[PBE+D3(BJ)] PbTiI6 [R3] (remark: doubtful): mean electron mass = 2.72 m_e